compound & case & functional & remark & result \\
\hline
bilayer of GaSe-type Ga2SSe (Se-Ga-Ga-S from the bottom) on ZrS2 sliding from AbC AccA to AbC BaaB stacking & sites lettered from the bottom, anions in capitals, strained to a common lattice & LDA & not checked against measurements & lattice constant a 3.614 Å; Δ(V$_{vac}$,top − V$_{vac}$,bottom) -117.8 mV; switchable vertical polarization in 2D (half the absolute difference in areal dipole density between the two states) 0.522 pC/m; energy barrier to sliding out of AbC AccA stacking 27.61 meV per unit cell; interlayer sliding barrier per unit area leaving AbC AccA stacking 2.441 meV/Å^2; sliding energy barrier per cell from AbC BaaB stacking 2.24 meV per unit cell \\
monolayer CuAlP$_{2}$Se$_{6}$ in the CuInP$_{2}$S$_{6}$ structure & relaxed from a polar start, dipole pointing up & LDA & not checked against measurements; another form is lower than the polar one & lattice constant a 6.194 Å; thickness d (outermost atomic plane to outermost atomic plane) 3.34 Å; vertical 2D polarization (up is positive) 3.99 pC/m; V(top vacuum) − V(bottom vacuum) 0.451 V \\
3-layer stack of α-In2Se3-type Ga2Se3 (fourfold side down) in AbBcA BaAcB AbBcA stacking & sites lettered from the bottom, anions in capitals & r²SCAN+rVV10 & - & lattice const. (fixed to the 1L value) 3.776 Å \\
parallel bilayer of CdI2-type ZnBr2 on SnSe2 sliding from AbC AbC to AbC BcA stacking & sites lettered from the bottom, anions in capitals, strained to a common lattice & r²SCAN+rVV10 & not checked against measurements & lattice constant a 3.778 Å; biaxial strain in the SnSe$_{2}$ layer -0.98 %; biaxial strain of the CdI2-type ZnBr2 layer 1.46 %; Δ(V$_{vac}$,top − V$_{vac}$,bottom) -12.3 mV; switchable vertical polarization in 2D (half the absolute difference in areal dipole density between the two states) 0.054 pC/m; layer–layer binding energy E$_{b}$ in the AbC AbC stacking 13.70 meV/Å^2 \\
an antiparallel bilayer of GaSe-type AlS on PtS2 sliding from AbC AccA to AbC BaaB stacking & sites lettered from the bottom, anions in capitals, strained to a common lattice & r²SCAN+rVV10 & not checked against measurements & lattice constant a 3.542 Å; biaxial strain in the PtS$_{2}$ layer 0.41 %; biaxial strain of the GaSe-type AlS layer -0.42 %; Δ(V$_{vac}$,top − V$_{vac}$,bottom) -70.8 mV; switchable vertical polarization in 2D (half the absolute difference in areal dipole density between the two states) 0.314 pC/m; interlayer binding energy (in AbC AccA stacking) 16.54 meV/Å² \\
bilayer of ZrSSe (S-Zr-Se from the bottom) sliding from AbC AcB to AbC BaC stacking & sites lettered from the bottom, anions in capitals & LDA & not checked against measurements & lattice const. (fixed to the 1L value) 3.657 Å; Δ(V$_{vac}$,top − V$_{vac}$,bottom) -160.2 mV; switchable vertical polarization in 2D (half the absolute difference in areal dipole density between the two states) 0.709 pC/m; interlayer sliding barrier, starting from the AbC BaC stacking 13.97 meV per unit cell; sliding energy barrier per unit area, starting from AbC BaC stacking 1.206 meV/Å^2; interlayer sliding barrier, starting from the AbC AcB stacking 8.73 meV per unit cell \\
parallel bilayer of H-WTe2 on HfS2 sliding from AbC AbA to AbC BcB stacking & sites lettered from the bottom, anions in capitals, strained to a common lattice & LDA & not checked against measurements & lattice constant a 3.516 Å \\